1. zinc blende InN: PET-OMAD-S (machine-learned potential) energy relative to the wurtzite structure 8.69 meV/atom
2. rock-salt GaN in Fm-3m: DFT-r2SCAN energy relative to the wurtzite structure 467.9 meV/atom